## Hf1 S2 Se2 Ti1 (space group P3m1), point defect P_{Se} (next to 3 Hf), 1/8 substitution
r2SCAN+D3(BJ) results
remark: doubtful
total spin moment per cell: 0.220 μB
max. atomic spin moment ms: 0.029 μB